{"formula": "amorphous InGaZnO4 with a low mass density of 5.53 g cm⁻³", "case": "In atom (with a share of the trapped electrons; neighbours O at 2.08, 2.09 and 2.13 Å; nearest metal In at 2.81 Å; 4.34 Å from the defect) at interstitial H (charge -1; as a hydroxyl; nearest metals Zn at 2.3 Å, In at 2.5 Å, In at 2.6 Å, In at 3.0 Å and Ga at 3.5 Å)", "xc": "LAK ΔSCF on r²SCAN geometries", "remark": "not checked against measurements; a learned potential made the glass; metals trap two of the electrons, and in HSE06 such forms are almost never as stable as charge +1; includes a lasting rearrangement of the glass; without the cell's charged background, about 0.2 eV higher per unit of positive charge", "In 3d binding energy relative to the average for indium in the defect-free film [eV]": -0.69}